Simulation summary

r2SCAN meta-GGA predicts that In2Se (space group Fmm2) (on the lattice of In2Te) has a mean distance to the nearest neighbour of 2.974 Å and a mean distance from the Se site to its 6 nearest neighbours of 3.052 Å.
r2SCAN meta-GGA gives ThCu2As2 (space group P-3m1) (on the lattice of ThCu2P2) a mean distance to the nearest neighbour of 2.487 Å and a mean distance from the As site to its 4 nearest neighbours of 2.393 Å.
r2SCAN meta-GGA gives lithium ozonide (LiO$_3$) (space group Imm2) (shear strain of +1.2% between the [010] and [100] directions) a mean distance to the nearest neighbour of 1.535 Å, a shortest distance from Li to its first shell of neighbours of 2.086 Å and a longest distance from Li to its first shell of neighbours of 2.222 Å.
r2SCAN meta-GGA gives Y$_4$CdAuZn$_2$ (space group Pmm2) ((100) biaxial strain, ε$_∥$ = +2.25%, ε$_⊥$ = 0) a mean distance to the nearest neighbour of 3.124 Å, a shortest distance from Au to its first shell of neighbours of 3.128 Å and a longest distance from Au to its first shell of neighbours of 3.177 Å.